We ran r²SCAN+rVV10 on a Cl atom (in C6H18ClGaSbSi2; bonded to Ga; accepting an H bond from O) of the adsorbed product of the step O-GaCl2* + Sb(SiMe3)3 → O-GaCl(Sb(SiMe3)2)* + SiMe3Cl (earlier: GaCl3 monomer binds at O-H and loses Cl as HCl) on (101)-oriented α-cristobalite SiO2 with a single-silanol surface concentration of 4.9 × 10¹⁴ cm⁻² (surface coverage 0.61 nm⁻²) (remark: the product may have lower forms) and found that its interatomic distance between bonded Cl and Ga atoms is 2.20 angstrom, its hydrogen-bond distance to the H of the donor O–H group is 2.18 angstrom and its vertical position with respect to the top non-H surface atom prior to adsorption is 1.8 angstrom.